First-principles data

bare Ru(0001), band of the in-plane vibration of H bonded to three Ru (the higher in wavenumber of 2 such; one mode per cell) at the reacting site before the step NMe2* + H* → HNMe2 (earlier: HNMe2 dissociates at a bond to H), 1.0 nm² cell by GGA-PBEsol (remark: not checked against measurements) → out-of-plane IR intensity per cell 0.2 km/mol
HfZrO4 (Pc), Ga_Hf-W_Hf complex, polar orthorhombic phase, Hf and Zr in alternate (001) planes, charge 0, spin 1/2, about C1 symmetry, nucleus: Zr with 7 O at 2.02 to 2.32 Å, 3.46 Å from the atom with the most spin by DD-PBE0 on HSE06 geometries → spin density integrated over the atom's Voronoi cell 0.004 electrons
reaction Ti(N(CH3)2)2Cl2* → Ti(N(CH3)2)2Cl* + Cl* on Al-terminated γ-TiAl(110) precovered with 7.3 Cl per nm², surface cell area 1.37 nm² by RPBE//rev-vdW-DF2 (remark: the layer has a lower arrangement that the search missed; the saddle has no imaginary mode on a rigid slab; the surface itself rearranges; counts from the reactant's rearranged layer; the top may be too high, as its layer is in a higher form than the reactant's; the search may have missed a lower arrangement of the layer; may include a further rebuilding of the surface; the layer is metastable; it binds differently on the clean surface) → TS energy shift, covered minus clean surface, gas-referenced 2.94 eV
MgZnO2 (Pmc21) with Ce on 3.12% of the Zn sites (6.6×10²⁰ cm⁻³), ordered alloy, periodic array of neutral dopants, at the undoped r2SCAN lattice, no spin-orbit coupling by TASK on r2SCAN geometries (remark: not checked against measurements) → spin magnetic moment per dopant atom 1.03 μ_B, Ce magnetic moment 0.96 μ_B, mag. moment on the atoms bonded to Ce -0.05 μ_B
Si(100)-2×1 slab with the dangling bond of every dimer atom saturated by one H, reaction Si-H* + Ta(NtBu)(NEt2)3 → Si-Ta(NtBu)(NEt2)2* + HNEt2 (ligand exchange on a hydrogen-ended surface), 1.18 nm² supercell by rev-vdW-DF2//r2SCAN+rVV10 (remark: not checked against measurements; crowded by its periodic images) → ΔE‡ relative to the adsorbed reactants 0.74 eV, ETS relative to the separated reactants -0.23 eV, transition-state energy relative to the adsorbed products 0.27 eV
Ta(110) (clean surface), O atom (bonded to C, and to 3 Ta of the surface) of intact adsorbed acetylacetone (enol), areal coverage of 0.81 per square nanometer by r2SCAN on r2SCAN+rVV10 geometries → Bader charge on O in the ground state -1.23 e, q_Bader(O) with the core hole (hole charge included) -0.78 e, gain in QTAIM electron population of the adsorbate due to the core hole (exaggerates the charge transfer) 0.61
amorphous InGaZnO_x (In/Ga/Zn molar ratio 3/2/1), O atom (bonded to 1 In, 1 Ga and 1 Zn; to 1 In, 1 Ga and 2 Zn without the defect; 3.30 Å from the defect) at an O vacancy with one H 2.4 Å away (charge -1; as H on metal; the missing O was bonded to 1 In, 1 Ga and 2 Zn; the metals nearest to the vacant site are In at 1.7 Å, In at 1.9 Å, Ga at 2.5 Å, In at 2.5 Å and In at 3.4 Å) by r²SCAN (remark: such values missed their lab check; a learned potential made the glass; it may ionize in a larger cell; metals trap two of the electrons, and in HSE06 such forms are almost never as stable as charge +1) → ¹⁷O C_Q -3.98 MHz, ηQ 0.72
adsorbed SiH3CH3 on tetragonal WSi2(112) (Si termination, 12.9 O/nm² preadsorbed), surface cell area 1.24 nm² by r2SCAN+rVV10//rev-vdW-DF2 (remark: the same calculation in rev-vdW-DF2 missed its lab check on clean surfaces; the surface itself rearranges; may include a further rebuilding of the surface; it binds differently on the clean surface) → ΔE_ads relative to the clean surface (positive = weaker adsorption) -0.32 eV